crystal  symmetry  theory  remark  result
Ta$_4$Zr$_2$C$_3$ (tantalum zirconium carbide)  P31m, #157  SevenNet-l3i5 (machine-learned potential)  doubtful: the cell is unstable against strain in DFT  stiffness matrix element C44 64.32 GPa; Poisson's ratio (Voigt–Reuss–Hill average) 0.320; longitudinal wave speed c$_L$ in a polycrystal 5.206 km s⁻¹; polycrystalline shear wave velocity 2.676 km s⁻¹; θ$_D$ from the mean sound velocity 361.3 K
Nb-Ru-Bi compound NbRuBi  F$\bar{4}$3m, #216  PBEsol  -  stiffness matrix element C44 43.79 GPa; Poisson's ratio (Voigt–Reuss–Hill average) 0.361; longitudinal wave speed c$_L$ in a polycrystal 4.618 km s⁻¹; polycrystalline shear wave velocity 2.155 km s⁻¹; θ$_D$ from the mean sound velocity 265.1 K
calcium chromate(VI)  I4$_1$/amd, #141  PET-OMAD-S (machine-learned potential)  -  stiffness matrix element C44 32.26 GPa; Poisson's ratio (Voigt–Reuss–Hill average) 0.317; longitudinal wave speed c$_L$ in a polycrystal 6.036 km s⁻¹; polycrystalline shear wave velocity 3.126 km s⁻¹; θ$_D$ from the mean sound velocity 437.7 K
Zr$_2$ZnC (zirconium zinc carbide)  R$\bar{3}$m, #166  PET-MAD-S 1.6 (machine-learned potential)  -  stiffness matrix element C44 67.05 GPa; Poisson's ratio (Voigt–Reuss–Hill average) 0.209; longitudinal wave speed c$_L$ in a polycrystal 5.475 km s⁻¹; polycrystalline shear wave velocity 3.321 km s⁻¹; θ$_D$ from the mean sound velocity 425.6 K
AuGaSnS$_4$ (gold gallium tin sulfide)  I$\bar{4}$, #82  PET-OMAD-S (machine-learned potential)  -  stiffness matrix element C44 24.17 GPa; Poisson's ratio (Voigt–Reuss–Hill average) 0.288; longitudinal wave speed c$_L$ in a polycrystal 3.355 km s⁻¹; polycrystalline shear wave velocity 1.831 km s⁻¹; θ$_D$ from the mean sound velocity 214.1 K
CsCdSb  P63/mmc  MACE-MPA-0+D3(BJ) (machine-learned potential)  -  stiffness matrix element C44 10.22 GPa; Poisson's ratio (Voigt–Reuss–Hill average) 0.249; longitudinal wave speed c$_L$ in a polycrystal 2.721 km s⁻¹; polycrystalline shear wave velocity 1.572 km s⁻¹; θ$_D$ from the mean sound velocity 152.3 K
CaBi$_2$ZrO$_6$ (calcium bismuth zirconium oxide)  R$\bar{3}$, #148  MACE-MPA-0 (machine-learned potential)  -  stiffness matrix element C44 42.54 GPa; Poisson's ratio (Voigt–Reuss–Hill average) 0.276; longitudinal wave speed c$_L$ in a polycrystal 4.677 km s⁻¹; polycrystalline shear wave velocity 2.599 km s⁻¹; θ$_D$ from the mean sound velocity 342.7 K
As$_4$BIn$_4$Sb  R3m, #160  PET-OMat-S (machine-learned potential)  -  stiffness matrix element C44 20.97 GPa; Poisson's ratio (Voigt–Reuss–Hill average) 0.359; theoretical Vickers hardness (H$_v$, empirical model) 2.284 GPa; longitudinal wave speed c$_L$ in a polycrystal 3.597 km s⁻¹; polycrystalline shear wave velocity 1.685 km s⁻¹; θ$_D$ from the mean sound velocity 186.5 K
platinum monoxide  P4$_2$/mmc, #131  PET-OMAD-S (machine-learned potential)  -  stiffness matrix element C44 42.31 GPa; Poisson's ratio (Voigt–Reuss–Hill average) 0.408; longitudinal wave speed c$_L$ in a polycrystal 4.282 km s⁻¹; polycrystalline shear wave velocity 1.691 km s⁻¹; θ$_D$ from the mean sound velocity 244.7 K
Cs$_4$TlCl$_5$ (cesium thallium chloride)  I4, #79  SevenNet-l3i5+D3(BJ) (machine-learned potential)  -  stiffness matrix element C44 2.08 GPa; Poisson's ratio (Voigt–Reuss–Hill average) 0.304; longitudinal wave speed c$_L$ in a polycrystal 2.211 km s⁻¹; polycrystalline shear wave velocity 1.173 km s⁻¹; θ$_D$ from the mean sound velocity 114.0 K
Hg$_2$SeTe$_5$Zn$_4$  P3m1, #156  PBEsol  -  stiffness matrix element C44 16.25 GPa; Poisson's ratio (Voigt–Reuss–Hill average) 0.323; longitudinal wave speed c$_L$ in a polycrystal 3.350 km s⁻¹; polycrystalline shear wave velocity 1.714 km s⁻¹; θ$_D$ from the mean sound velocity 185.8 K
HgSe$_3$Te$_4$Zn$_6$  R3m, #160  Stillinger-Weber (force field)  -  stiffness matrix element C44 21.64 GPa; Poisson's ratio (Voigt–Reuss–Hill average) 0.331; longitudinal wave speed c$_L$ in a polycrystal 4.067 km s⁻¹; polycrystalline shear wave velocity 2.046 km s⁻¹; θ$_D$ from the mean sound velocity 229.1 K
HfTi$_5$C$_3$ (hafnium titanium carbide)  P31m, #157  GFN1-xTB (tight binding)  -  stiffness matrix element C44 84.51 GPa; Poisson's ratio (Voigt–Reuss–Hill average) 0.291
AsBa$_2$F$_2$SbZn$_2$  P4mm, #99  LDA  -  stiffness matrix element C44 23.99 GPa; Poisson's ratio (Voigt–Reuss–Hill average) 0.311; longitudinal wave speed c$_L$ in a polycrystal 3.893 km s⁻¹; polycrystalline shear wave velocity 2.037 km s⁻¹; θ$_D$ from the mean sound velocity 245.2 K
Y-Pd-Cu compound YPdCu$_4$  R3m, #160  MACE-MPA-0 (machine-learned potential)  -  stiffness matrix element C44 41.84 GPa; Poisson's ratio (Voigt–Reuss–Hill average) 0.319; longitudinal wave speed c$_L$ in a polycrystal 4.301 km s⁻¹; polycrystalline shear wave velocity 2.219 km s⁻¹; θ$_D$ from the mean sound velocity 296.1 K
Cd3Zn3S4Se2  P3m1  Stillinger-Weber (force field)  -  stiffness matrix element C44 32.18 GPa; Poisson's ratio (Voigt–Reuss–Hill average) 0.276; longitudinal wave speed c$_L$ in a polycrystal 4.928 km s⁻¹; polycrystalline shear wave velocity 2.743 km s⁻¹; θ$_D$ from the mean sound velocity 318.7 K